DFT results

isolated neutral H–Na atom pair, lowest-lying state found, central collision (b = 0), energy in the centre-of-mass frame by scalar-relativistic Hartree-Fock (remark: not checked against measurements) => distance of closest approach at 1 eV 1.299 angstrom, distance of closest approach at 3 eV 1.130 angstrom, distance of closest approach at 10 eV 0.833 angstrom, distance of closest approach at 30 eV 0.527 angstrom, distance of closest approach at 100 eV 0.3246 angstrom, distance of closest approach at 300 eV 0.1964 angstrom
isolated neutral Fe–Ge atom pair, lowest-lying state found, central collision (b = 0), energy in the centre-of-mass frame by scalar-relativistic MP2 (remark: not checked against measurements; less sure, as one determinant describes the pair poorly; far from CCSD(T), as second order isn't enough) => distance of closest approach at 10 eV 1.461 angstrom